Simulation summary

When a Si atom (bonded to 3 C at 1.90 to 1.96 Å and 1 Si at 2.52 Å; 2.2 Å from the defect's centre; 0.6 Å into the 4H-SiC from the interface) at an O vacancy with added H (charge -1; 0.8 Å into the amorphous SiO2 from the interface) in a stack of SiO₂ on (112̄0) 4H-SiC is calculated with r2SCAN ΔSCF on HSE06 geometries (remark: atoms' shifts narrowly missed their lab check; one small model of the interface; its carriers may lie in a trap of the stack's own; the passivant doesn't stay bonded at the defect; the frozen core made Si's shifts 12% too large in test molecules), the Si 2p binding energy shift with respect to the same atom without the defect is -1.17 eV. When a Si atom (bonded to 2 N at 1.79 to 1.82 Å, 1 Si at 2.33 Å and 1 Ga at 2.40 Å; 1.1 Å from the defect's centre; 1.6 Å into the amorphous Si3N4 from the interface at the metal face (0001) of Al0.25Ga0.75N) at an N vacancy (charge -1; 1.2 Å into the amorphous Si3N4 from the interface at the metal face (0001) of Al0.25Ga0.75N) in a stack of Si3N4 on the polar faces of Al0.25Ga0.75N is calculated with PBEsol ΔSCF on HSE06 geometries (remark: atoms' shifts narrowly missed their lab check; one small model of the interface; the frozen core made Si's shifts 12% too large in test molecules), the Si 2p chemical shift from the average binding energy in the bulk-like region of the amorphous Si₃N₄ in the absence of the defect is -1.93 eV, the Si 2p initial-state shift with respect to the average binding energy in the interior of the amorphous Si₃N₄ without the defect is -1.28 eV and the final-state contribution to the Si 2p core-level shift relative to the mean line inside defect-free amorphous Si₃N₄ is -0.65 eV. When a Pd_Si center in zinc blende SiGe (an ordered alloy, charge -2, atom: Si with 4 Ge at 2.35 to 2.41 Å, 4.0 Å from the defect) is calculated with HSE06 ΔSCF on r2SCAN geometries (remark: such values missed their lab check; the ground state's spin is unsure; one k-point can split like atoms by about 0.3 eV; the frozen core may make Si's shifts 10 to 20% too large), the Si 2p core-level binding energy shift from the defect-free crystal is -0.72 eV. We ran r2SCAN ΔSCF on HSE06 geometries on a Si atom (bonded to 3 O at 1.63 to 1.64 Å and 1 N at 1.72 Å; bonded to the added O; 2.7 Å into the amorphous Si4O5N2 from the interface) at an N dangling bond (backed by two Si) with O in place of the N (charge 0; 3.6 Å into the amorphous Si4O5N2 from the interface) in a stack of Si(001) with an overlayer of Si₄O₅N₂ (remark: atoms' shifts narrowly missed their lab check; one small model of the interface; the frozen core made Si's shifts 12% too large in test molecules; includes this model's interface dipole) and found that its ΔEB(Si 2p) referenced to the mean EB inside the Si without the defect is 3.50 eV. When a Si atom (bonded to 3 O at 1.65 to 1.67 Å and 1 Si at 2.38 Å; 1.4 Å from the defect's centre; 1.6 Å into the amorphous SiO2 from the interface) at an O vacancy (charge 0; 0.4 Å into the amorphous SiO2 from the interface) in a stack of SiO₂ on the Si₃N₄ substrate is calculated with PBEsol ΔSCF on HSE06 geometries (remark: atoms' shifts narrowly missed their lab check; one small model of the interface; the frozen core made Si's shifts 12% too large in test molecules), the Si 2p binding energy shift with respect to the same atom without the defect is -0.74 eV, the initial-state contribution to the Si 2p core-level shift relative to the same atom without the defect is -0.27 eV and the final-state relaxation contribution to the Si 2p BE shift vs. the same atom with no defect is -0.47 eV. We ran PBEsol ΔSCF on HSE06 geometries on a Si atom (bonded to 3 Si at 2.30 to 2.33 Å; 2.6 Å from the defect's centre; 4.6 Å into the Si0.75Ge0.25 from the Si0.75Ge0.25/SiO2 interface at the channel's upper face) at C on Si's site with added H (charge -1; 3.0 Å into the Si0.75Ge0.25 from the Si0.75Ge0.25/SiO2 interface at the channel's upper face) in a stack of HfO₂/SiO₂ on Si₀.₇₅Ge₀.₂₅(001) pseudomorphically strained to Si (remark: atoms' shifts narrowly missed their lab check; one small model of the interface; the alloy is an ordered stand-in; the frozen core made Si's shifts 12% too large in test molecules) and found that its Si 2p binding energy shift with respect to the same atom without the defect is -1.31 eV, its initial-state contribution to the Si 2p core-level shift relative to the same atom without the defect is -1.37 eV and its final-state relaxation contribution to the Si 2p BE shift vs. the same atom with no defect is 0.06 eV. When a Si atom (bonded to 1 O at 1.66 Å and 3 Si at 2.32 to 2.35 Å; 4.3 Å from the defect's centre; 1.1 Å into the Si from the interface) at interstitial H (charge -1; 2.6 Å into the Si from the interface) in a stack of Si(110) with an overlayer of SiO₂ is calculated with r2SCAN ΔSCF on HSE06 geometries (remark: atoms' shifts narrowly missed their lab check; one small model of the interface; the frozen core made Si's shifts 12% too large in test molecules), the ΔEB(Si 2p) referenced to the mean EB inside the Si without the defect is 0.25 eV. We ran HSE06 ΔSCF on a Si atom (bonded to 3 Si at 2.32 to 2.36 Å and 1 Ge at 2.39 Å; 3.9 Å from the defect's centre; 6.3 Å into the Si0.75Ge0.25 from the interface) at a Ge vacancy (charge -1; spin moment 1 μB; 6.3 Å into the Si0.75Ge0.25 from the interface) in a stack of SiO₂/Si₀.₇₅Ge₀.₂₅(001) system with the in-plane lattice parameter fixed to that of Si (remark: atoms' shifts narrowly missed their lab check; one small model of the interface; the alloy is an ordered stand-in; the mean of any spin-split line; the frozen core made Si's shifts 12% too large in test molecules) and found that its EB(Si 2p) − ⟨EB⟩(Si 2p inside defect-free Si₀.₇₅Ge₀.₂₅) is -0.61 eV. We ran r2SCAN ΔSCF on the Hᵢ-Vac_O complex in hafnon (hafnium silicate) (charge -1, atom: Si with 3 O at 1.68 to 1.71 Å, 1.4 Å from the defect) (remark: such values missed their lab check; the frozen core may make Si's shifts 10 to 20% too large) and found that its Si 2p core-level binding energy shift from the defect-free crystal is -1.88 eV, its initial-state component of the silicon 2p XPS chemical shift, referenced to the defect-free host is -1.10 eV and its ΔEB(Si 2p) due to final-state effects (vs. the pristine host) is -0.78 eV. When a Si atom (bonded to 3 O at 1.62 to 1.65 Å and 1 Si at 2.41 Å; 1.3 Å from the defect's centre; 3.6 Å into the amorphous SiO2 from the interface) at an O vacancy (charge 0; 4.3 Å into the amorphous SiO2 from the interface) in a stack of SiO₂/GaN(11̄00) is calculated with r2SCAN ΔSCF on HSE06 geometries (remark: atoms' shifts narrowly missed their lab check; one small model of the interface; the frozen core made Si's shifts 12% too large in test molecules), the Si 2p binding energy shift with respect to the same atom without the defect is -0.78 eV. We ran r2SCAN ΔSCF on P on Si's site in ZrSiO4 (space group I41/amd) (charge -1, atom: Si with 4 O at 1.67 to 1.71 Å and 1 P at 2.32 Å, 2.3 Å from the defect) (remark: such values missed their lab check; the frozen core may make Si's shifts 10 to 20% too large) and found that its Si 2p core-level binding energy shift from the defect-free crystal is -0.53 eV, its initial-state component of the silicon 2p XPS chemical shift, referenced to the defect-free host is -0.21 eV and its ΔEB(Si 2p) due to final-state effects (vs. the pristine host) is -0.32 eV. We ran PBEsol ΔSCF on HSE06 geometries on a Si atom (bonded to 1 F at 1.60 Å, 1 O at 1.63 Å and 2 Si at 2.33 Å; bonded to the added F; 0.6 Å into the Si from the Si/SiO2 interface at the channel's upper face) at a Si dangling bond (backed by two Si and one O) with added F (charge 0; 0.1 Å into the amorphous SiO2 from the Si/SiO2 interface at the channel's upper face) in a stack of HfO₂ on SiO₂ on Si(001) (model 2) (remark: atoms' shifts narrowly missed their lab check; one small model of the interface; the frozen core made Si's shifts 12% too large in test molecules) and found that its Si 2p binding energy shift with respect to the same atom without the defect is 0.76 eV, its initial-state contribution to the Si 2p core-level shift relative to the same atom without the defect is 0.62 eV and its final-state relaxation contribution to the Si 2p BE shift vs. the same atom with no defect is 0.14 eV. When the Mg_Si-Cl_C complex in 4H-silicon carbide (4H polytype, charge -1, on the C site with 4 Si at 1.88 to 1.90 Å and the Si site with 4 C at 1.88 to 1.89 Å, atom: Si with 3 C at 1.85 Å and 3 Si at 2.46 to 2.48 Å, 2.6 Å from the defect) is calculated with PBEsol ΔSCF on r2SCAN geometries (remark: such values missed their lab check; the frozen core may make Si's shifts 10 to 20% too large), the Si 2p binding energy shift with respect to the corresponding site in the pristine bulk is -1.27 eV and the Si 2p core-level binding energy shift relative to the average over Si sites in the perfect crystal is -1.29 eV. When the Si_Hf-C_O complex in HfZrO₄ (HZO) (space group Pc) (polar orthorhombic phase, Hf and Zr in alternate (001) planes, charge +2, on the O site with 2 Hf at 2.12 to 2.24 Å and 2 Zr at 2.15 to 2.26 Å, atom: Si with 4 O at 1.69 to 1.90 Å and 1 C at 1.87 Å, part of the defect) is calculated with HSE06 ΔSCF on r2SCAN geometries (remark: such values missed their lab check; the frozen core may make Si's shifts 10 to 20% too large), the Si 2p core-level shift with respect to Si_Hf in the 0 charge state is -0.53 eV. We ran r2SCAN ΔSCF on HSE06 geometries on a Si atom (bonded to 3 Si at 2.36 Å and 1 Ge at 2.40 Å; 4.1 Å from the defect's centre; 7.6 Å into the Si0.75Ge0.25 from the interface) at interstitial H (charge +1; 8.2 Å into the Si0.75Ge0.25 from the interface) in a stack of pseudomorphic Si on Si0.75Ge0.25(001) (remark: atoms' shifts narrowly missed their lab check; one small model of the interface; the frozen core made Si's shifts 12% too large in test molecules) and found that its Si 2p binding energy shift with respect to the same atom without the defect is 0.27 eV. We ran HSE06 ΔSCF on a Si atom (bonded to 3 O at 1.64 to 1.65 Å and 1 Si at 2.63 Å; 1.3 Å from the defect's centre; 3.1 Å into the amorphous SiO2 from the interface) at an O vacancy (charge 0; 3.0 Å into the amorphous SiO2 from the interface) in a stack of SiO₂/Si₀.₅Ge₀.₅(001) system with the in-plane lattice parameter fixed to that of Si (remark: atoms' shifts narrowly missed their lab check; one small model of the interface; the alloy is an ordered stand-in; the frozen core made Si's shifts 12% too large in test molecules; includes this model's interface dipole) and found that its EB(Si 2p) − ⟨EB⟩(Si 2p inside defect-free Si₀.₅Ge₀.₅) is 3.67 eV. When a Si atom (bonded to 2 Ge at 2.39 Å and 1 Si at 2.48 Å; 2.0 Å from the defect's centre; 4.9 Å into the Si0.5Ge0.5 from the interface) at a Si vacancy (charge 0; 3.5 Å into the Si0.5Ge0.5 from the interface) in a stack of pseudomorphic Si0.5Ge0.5 on Si(001) is calculated with HSE06 ΔSCF (remark: atoms' shifts narrowly missed their lab check; one small model of the interface; the frozen core made Si's shifts 12% too large in test molecules), the Si 2p binding energy shift with respect to the same atom without the defect is 0.14 eV. We ran r2SCAN ΔSCF on HSE06 geometries on a Si atom (bonded to 3 O at 1.62 Å and 1 N at 1.67 Å; bonded to the added N; 3.2 Å into the amorphous SiO2 from the interface) at an O vacancy with added N (charge -1; 1.7 Å into the amorphous SiO2 from the interface) in a stack of a-SiO₂/a-InGaZnO₄ stack (model 2) (remark: atoms' shifts narrowly missed their lab check; one small model of the interface; the frozen core made Si's shifts 12% too large in test molecules) and found that its Si 2p binding energy shift with respect to the same atom without the defect is -0.27 eV. When a Si atom (bonded to 1 Cl at 2.14 Å and 3 Si at 2.31 to 2.41 Å; bonded to the added Cl; 1.0 Å into the Si from the interface) at a Si dangling bond (backed by three Si) with added Cl (charge 0; at the interface) in a stack of Si(001) with an overlayer of HfO₂ is calculated with r2SCAN ΔSCF on HSE06 geometries (remark: atoms' shifts narrowly missed their lab check; one small model of the interface; the frozen core made Si's shifts 12% too large in test molecules), the ΔEB(Si 2p) referenced to the mean EB inside the Si without the defect is 0.70 eV. When the Y_La-Si_La complex in A-type lanthanum oxide (charge +1, atom: Si with 4 O at 1.64 to 1.68 Å, part of the defect) is calculated with r2SCAN ΔSCF (remark: such values missed their lab check; the frozen core may make Si's shifts 10 to 20% too large), the Si 2p core-level shift with respect to Si_La in the +1 charge state is -0.04 eV, the initial-state term of ΔEB(Si 2p) (reference: Si on the La site, defect charge +1) is -0.04 eV and the Si 2p XPS shift due to final-state effects (referenced to silicon substituting for lanthanum in the +1 charge state) is 0.00 eV. We ran PBEsol ΔSCF on r2SCAN geometries on the Si_Ge-Sb_Ge complex in germanium-I (at the measured lattice, charge +1, atom: Si with 3 Ge at 2.40 Å and 1 Sb at 2.58 Å, part of the defect) (remark: such values missed their lab check; one k-point can split like atoms by about 0.3 eV; the frozen core may make Si's shifts 10 to 20% too large) and found that its Si 2p core-level shift with respect to Si_Ge in the 0 charge state is 0.39 eV. We ran HSE06 ΔSCF on a Si atom (bonded to 1 O at 1.81 Å and 2 Si at 2.33 Å; 0.0 Å from the defect's centre; 0.6 Å into the Si from the interface) at a Si dangling bond (backed by two Si and one O) (charge -1; 0.6 Å into the Si from the interface) in a stack of Si(001) with an overlayer of Al₂O₃ (remark: atoms' shifts narrowly missed their lab check; one small model of the interface; the frozen core made Si's shifts 12% too large in test molecules) and found that its Si 2p binding energy shift with respect to the same atom without the defect is -0.98 eV. When a Si atom (bonded to 4 O at 1.58 to 1.64 Å; 3.9 Å from the defect's centre; 0.5 Å into the amorphous SiO2 from the interface) at interstitial H (charge +1; 1.0 Å into the amorphous SiO2 from the interface) in a stack of o-Hf₀.₅Zr₀.₅O₂(100) on a-SiO₂ is calculated with r2SCAN ΔSCF on HSE06 geometries (remark: atoms' shifts narrowly missed their lab check; one small model of the interface; the alloy is an ordered stand-in; the frozen core made Si's shifts 12% too large in test molecules), the Si 2p binding energy shift with respect to the same atom without the defect is 0.10 eV. When the Si_Y-Hf_Y complex in C-type yttrium oxide (charge 0, on the Y site with 6 O at 2.25 to 2.33 Å, atom: Si with 3 O at 1.70 to 1.71 Å and 3 Y at 2.91 to 3.02 Å, part of the defect) is calculated with r2SCAN ΔSCF (remark: such values missed their lab check; the frozen core may make Si's shifts 10 to 20% too large), the Si 2p core-level shift with respect to Si_Y in the +1 charge state is -1.72 eV, the initial-state term of ΔEB(Si 2p) (reference: Si on the Y site, defect charge +1) is -1.21 eV and the Si 2p XPS shift due to final-state effects (referenced to silicon substituting for yttrium in the +1 charge state) is -0.51 eV. We ran r2SCAN ΔSCF on Hf on Zr's site next to Si on Zr's site in monoclinic ZrO2 (space group P21/c) (charge 0, atom: Si with 4 O at 1.64 to 1.71 Å, part of the defect) (remark: such values missed their lab check; the frozen core may make Si's shifts 10 to 20% too large) and found that its Si 2p core-level shift with respect to Si_Zr in the 0 charge state is 0.03 eV, its initial-state term of ΔEB(Si 2p) (reference: Si on the Zr site, defect charge 0) is 0.03 eV and its Si 2p XPS shift due to final-state effects (referenced to silicon substituting for zirconium in the 0 charge state) is 0.00 eV.